Formula & Space group & Method & Bulk modulus [GPa] \\
\hline
TiSc$_2$B$_5$ & Cmcm, #63 & r²SCAN & 202 \\
Be$_4$Ba$_3$Si$_4$B$_4$O$_{21}$ & Pmn2$_1$, #31 & r²SCAN & 118 \\
TlSbS$_2$ & P$\bar{1}$, #2 & r²SCAN & 19 \\
WBSe3 & P3m1 & r2SCAN+rVV10 & 51 \\